Simulation summary

| Compound | Symmetry | Theory | Remark | Result |
|---|---|---|---|---|
| Sn2MnO6 | P4_2/mnm, tetragonal | r2SCAN+U | - | volume 11 Å³/atom |
| Pd5Ga2Ge | Pbam | DFT-r2SCAN | - | volume 15 Å³/atom |
| Bi3Mg2Ba2 | C2/m, monoclinic | r2SCAN+rVV10 | - | volume 36 Å³/atom |
| Mn5Ba4Rb2TeO18 | R-3m, rhombohedral | r2SCAN+U | the magnetic order is undecided | net moment 0.1 μB/atom |